Simulation summary

Ge<sub>4</sub>SSe<sub>3</sub>, In-for-Ge substitution (In<sub>Ge</sub>) (site 1 of 3) in a sheet, on 1 of 16 sublattice sites by DFT-PBEsol (remark: doubtful) → total magnetic moment per cell 0.500 μB, largest local spin magnetic moment μ<sub>spin</sub> 0.070 μB
Mo<sub>3</sub>VTe<sub>8</sub> (P-6m2), Se-for-Te substitution (Se<sub>Te</sub>) (site 3 of 4), on 1 of 24 sublattice sites by optPBE-vdW → total magnetic moment per cell 2.935 μB, largest local spin magnetic moment μ<sub>spin</sub> 1.013 μB
Sn<sub>2</sub>Pt<sub>2</sub>S<sub>7</sub>Se (Pm), Cl-for-S substitution (Cl<sub>S</sub>) (site 7 of 7), on 1 of 14 sublattice sites by rVV10 → total magnetic moment per cell 1 μB, largest local spin magnetic moment μ<sub>spin</sub> 0.363 μB
In2Si2O7 (Fd-3m), W substituting for In, 1 in 8 by TASK (remark: doubtful: the moment doesn't fit the electron count, so bands are partly filled on this k-mesh) → total magnetic moment per cell 1.111 μB, largest local spin magnetic moment μ<sub>spin</sub> 0.887 μB
CaSnO3 (R-3), Cu substituting for Ca, 1 in 8 by DFT (r2SCAN) → total magnetic moment per cell 1 μB, largest local spin magnetic moment μ<sub>spin</sub> 0.656 μB
Ba<sub>4</sub>Ta<sub>2</sub>O<sub>9</sub> (P6<sub>3</sub>/m), Ca-for-Ta substitution (Ca<sub>Ta</sub>), on 1 of 4 sublattice sites by DFT (r2SCAN) → total magnetic moment per cell 3 μB, largest local spin magnetic moment μ<sub>spin</sub> 0.944 μB
BaAl<sub>2</sub>Ti<sub>2</sub>O<sub>8</sub> (P-3), Ge-for-Al substitution (Ge<sub>Al</sub>), on 1 of 4 sublattice sites by r²SCAN+rVV10 → total magnetic moment per cell 0.998 μB, largest local spin magnetic moment μ<sub>spin</sub> 0.575 μB
Ag<sub>2</sub>CdSiS<sub>4</sub> (Pmn2<sub>1</sub>), vanadium-for-Ag substitution, on 1 of 8 sublattice sites by DFT-PBEsol → total magnetic moment per cell 3.926 μB, largest local spin magnetic moment μ<sub>spin</sub> 2.566 μB
Cs<sub>2</sub>TlAs (P2<sub>1</sub>/m), Hg-for-Tl substitution (Hg<sub>Tl</sub>), Hg doping level: 12.5% by DFT-PBEsol (remark: doubtful) → total magnetic moment per cell 0.330 μB, largest local spin magnetic moment μ<sub>spin</sub> 0.005 μB
Mg<sub>2</sub>Zn<sub>2</sub>S<sub>3</sub>Se (Pm), P-for-S substitution (P<sub>S</sub>) (site 1 of 3), on 1 of 12 sublattice sites by r²SCAN+rVV10 → total magnetic moment per cell 1 μB, largest local spin magnetic moment μ<sub>spin</sub> 0.370 μB
MgZn<sub>2</sub>SSe<sub>2</sub> (Cm), As-for-Se substitution (As<sub>Se</sub>) (site 3 of 4), on 1 of 8 sublattice sites by AK13 (remark: doubtful: the moment doesn't fit the electron count, so bands are partly filled on this k-mesh) → total magnetic moment per cell 0.777 μB, largest local spin magnetic moment μ<sub>spin</sub> 0.240 μB
GaAl7P8 (P-42m), neutral Al vacancy (site 3 of 4), 64-atom cell by DFT (r2SCAN) → total magnetic moment per cell 3 μB, largest local spin magnetic moment μ<sub>spin</sub> 0.360 μB
Ga2Al2NP3 (P3m1), C substituting for P (next to 1 Al and 3 Ga), 16.7% C by BLYP (remark: doubtful) → total magnetic moment per cell 0.054 μB, largest local spin magnetic moment μ<sub>spin</sub> 0.023 μB
SiS2 (P21/c), I substituting for S (site 2 of 2), 1 in 24 by DFT (LDA) → total magnetic moment per cell 1 μB, largest local spin magnetic moment μ<sub>spin</sub> 0.409 μB
Sr2ScRuO6 (R-3, #148), neutral ruthenium-on-strontium antisite, supercell of 30 atoms by r²SCAN+D3(BJ) (remark: not the ground state) → total magnetic moment per cell 7 μB, largest local spin magnetic moment μ<sub>spin</sub> 1.702 μB
CuBC<sub>4</sub>N<sub>4</sub> (P-43m), Se-for-N substitution (Se<sub>N</sub>), Se doping level: 25% by PBEsol+SOC → total magnetic moment per cell 1 μB, largest local spin magnetic moment μ<sub>spin</sub> 0.313 μB, maximum magnitude of the site-projected orbital moment 0.109 μB
CaRuO4 (I41/amd), neutral Ca interstitial, 48-atom cell by DFT (LDA) → total magnetic moment per cell 0.001 μB, largest local spin magnetic moment μ<sub>spin</sub> 0.907 μB
Ba<sub>2</sub>WO<sub>3</sub>F<sub>4</sub> (Cc), Br-for-O substitution (Br<sub>O</sub>) (site 3 of 3), on 1 of 12 sublattice sites by WC → total magnetic moment per cell 1 μB, largest local spin magnetic moment μ<sub>spin</sub> 0.529 μB
SiGe<sub>3</sub>N<sub>4</sub>O<sub>2</sub> (P1), neutral N-site vacancy (V<sub>N</sub>) (site 4 of 4), 30-atom supercell by mBJ → total magnetic moment per cell 1 μB, largest local spin magnetic moment μ<sub>spin</sub> 0.274 μB
orthorhombic perovskite ScAlO<sub>3</sub>, Ba-for-Sc substitution (Ba<sub>Sc</sub>), on 1 of 8 sublattice sites by DFT-PBEsol → total magnetic moment per cell 1 μB, largest local spin magnetic moment μ<sub>spin</sub> 0.176 μB
La<sub>2</sub>ZnCrO<sub>6</sub> (R-3), neutral Cr-site vacancy (V<sub>Cr</sub>), 40-atom supercell by DFT (r2SCAN) → total magnetic moment per cell 2 μB, largest local spin magnetic moment μ<sub>spin</sub> 0.807 μB
LiBi<sub>4</sub>Nb<sub>3</sub>O<sub>14</sub> (C2/c), neutral Bi-site vacancy (V<sub>Bi</sub>) (7-fold site), 44-atom supercell by DFT (r2SCAN) → total magnetic moment per cell 1 μB, largest local spin magnetic moment μ<sub>spin</sub> 0.202 μB
Ba<sub>2</sub>ZrTiO<sub>6</sub> (Fm-3m), neutral Ti interstitial (Ti<sub>i</sub>), 40-atom supercell by DFT (r2SCAN) (remark: doubtful: the moment doesn't fit the electron count, so bands are partly filled on this k-mesh) → total magnetic moment per cell 3.111 μB, largest local spin magnetic moment μ<sub>spin</sub> 1.369 μB
MgCd<sub>2</sub>ZnO<sub>4</sub> (P1), neutral Zn-site vacancy (V<sub>Zn</sub>), 32-atom supercell by DFT (LDA) → total magnetic moment per cell 1.978 μB, largest local spin magnetic moment μ<sub>spin</sub> 0.338 μB